Simulation summary

formula  space group  functional  spin-fluctuation repulsion μ_s
Ta2Nb  Fmmm  DFT (LDA)  0.18